Simulation summary

| formula | symmetry | theory | remark | energy of mixing ΔE_mix (reference states: SrSe3 and SrS3, both in space group Pc) [meV/atom] |
|---|---|---|---|---|
| S5SeSr2 | P1, #1 | LDA | doubtful: it includes the strain energy of another functional's geometry | -1.381 |